Calculated properties

Calculations on Ti3Mn8Al (space group P3m1) with DFT-r2SCAN yield a bulk modulus K of 75 GPa.